Calculated properties

| Compound | Space group | System | Theory | Remark | Result |
|---|---|---|---|---|---|
| Ni2AsI | #160 | at 1 GPa | vdW-DF-cx | - | density of states N(E) averaged over approximately E_F ± 0.2 eV 1.077 states/eV per atom; avg. Fermi velocity v_F 2.664 10⁵ m/s |
| Ti5Mg2 | #12 | +2.25% uniaxial strain along [010], other dimensions held | MS0 | - | calculated bandgap 0.00 eV |
| FeBi2O6 | #58 | - | r²SCAN | - | density of states N(E) averaged over approximately E_F ± 0.4 eV 0.267 states/eV per atom; spin polarisation of the electronic states near the Fermi level 2.54 %; maximum atom-resolved spin moment 2.275 μB |
| CoRh2Se2O2 | #74 | - | HSE | - | density of states N(E) averaged over approximately E_F ± 0.4 eV 0.229 states/eV per atom |
| LaOsAl4 | Pmma | +2.4% biaxial strain in the (010) plane | r²SCAN | - | calculated bandgap 0.00 eV |
| ZrNbMn2 | P4/mmm | - | GGA-PBEsol | - | ΔH_f -0.12 eV/atom |
| PbSnS2 | #38 | +1% biaxial strain in the (001) plane | rVV10 | - | electron band mass 0.16 m₀ |
| KAlSe2 | #122 | at 8 GPa | WC | - | average volume per atom 22.8 A^3/atom |
| TaZrTi2O8 | #89 | - | SevenNet-l3i5 (machine-learned potential) | without LO-TO splitting | maximum zone-center phonon frequency (no LO-TO splitting) 675 cm^-1 |
| thoreaulite (Ta2SnO6) | - | +2% uniaxial strain along [010], other dimensions held | HSE | - | calculated bandgap 3.20 eV |
| CsLaS2 | R-3m | +0.8% biaxial strain in the (11-20) plane | GGA-PBEsol | without LO-TO splitting | maximum zone-center phonon frequency (no LO-TO splitting) 238 cm^-1 |
| Co3Ag7 | #12 | - | GGA-PBEsol | - | density of states N(E) averaged over approximately E_F ± 0.2 eV 0.982 states/eV per atom; spin polarisation of the electronic states near the Fermi level -70.72 %; maximum atom-resolved spin moment 1.778 μB |